{"formula": "CdSiAsP", "sg": "I2_12_12_1, orthorhombic", "xc": "HSE06 hybrid DFT", "calculated smallest valence-to-conduction band separation at the same k-point [eV]": 1.83, "bandgap calculated with spin–orbit coupling (SOC) [eV]": 1.81}